{"formula": "Cu at the Σ5 (310)[001] symmetric tilt grain boundary in fcc Ir", "case": "1.07 solute atoms per nm²", "xc": "PBEsol", "remark": "the same calculation in r2SCAN missed its lab check", "segregation energy from its most stable site in bulk Ir (negative if bound) (most stable site) [eV]": -0.23}